First-principles data

r2SCAN+rVV10 run on β-Si3N4(0001) with 6.0 NH2 and 6.0 NH per nm², reaction N-H* + Zr(OMe)4 → N-Zr(OMe)3* + MeOH (first ligand exchange), 1.50 nm² cell finished: length of the new Zr-N bond in the product = 2.07 Å